- Ni5In3 (space group Cmmm), (010) in-plane biaxial strain of +1.6%: DFT-r2SCAN (remark: doubtful) a-axis length 7.091 angstrom
- Sr3AsClBr2 (space group P4/mmm): PET-OMat-S (machine-learned potential) volume per atom 34.7 A^3/atom
- HfNi4S4 (space group I-42m): DFT (LDA) mean density of states in a window of roughly ±0.2 eV centred on EF 0.773 states/eV per atom
- monoclinic Gd2O3 (space group C2/m): DFT-r2SCAN net magnetization 2.80 μB per atom
- ZnPd2In (space group Fm-3m): WC bulk modulus 154 GPa
- FeIrNi6 (space group P4/mmm): PET-OMat-S (machine-learned potential) frequency of the lowest Γ-point optical mode (negative values denote imaginary frequencies) 119.6 cm⁻¹
- InAsF6 (space group R-3): SevenNet-l3i5 (machine-learned potential) volume per atom 16.4 A^3/atom
- V2Re2S3Te5 (space group P3m1), keeping the Mo2Re2S3Te5 lattice: DFT-HSE06 mean density of states in a window of roughly ±0.4 eV centred on EF 0.298 states/eV per atom, degree of spin polarisation around EF 38.32 %
- Sb (space group R-3m): HSE06+D3(BJ) mean density of states in a window of roughly ±0.2 eV centred on EF 0.186 states/eV per atom
- HfNbV2N4 (space group P4/mmm): PET-OMat-S (machine-learned potential) volume per atom 10.3 A^3/atom
- MnRhPdGa (space group F-43m): DFT-r2SCAN (remark: doubtful: the cell is unstable against strain in DFT) bulk modulus 177 GPa
- CoWAs2 (space group P63/mmc): MACE-MPA-0 (machine-learned potential) E_f -0.06 eV per atom